DFT results

DFT-PBEsol gives a two-dimensional (2D) nanosheet of WVS2Te2 (under an in-plane biaxial strain of -1.5%) an electronic density of states near the Fermi level (within about 0.2 eV) of 0.648 states/eV per atom, a spin polarisation near the Fermi level of -27.19 %, a largest single-site spin moment (m$_{max}$) of 0.309 Bohr magnetons, a strain energy of 6.095 meV/atom and a mean in-plane 2D stress (positive = tensile) of -1.990 N/m.
PBE+SOC gives TiMoN$_2$ (P-3m1, no. 164) (10 GPa) an electronic density of states near the Fermi level (within about 0.2 eV) of 0.252 states/eV per atom.
DFT (LDA) gives Ti2MoWCN (Imm2, no. 44) (under biaxial strain of +0.5% in the (001) plane) an electronic density of states near the Fermi level (within about 0.2 eV) of 0.839 states/eV per atom.
DFT-PBEsol predicts that La$_2$NiInSb$_4$ (P-4m2, no. 115) has an electronic density of states near the Fermi level (within about 0.2 eV) of 0.282 states/eV per atom.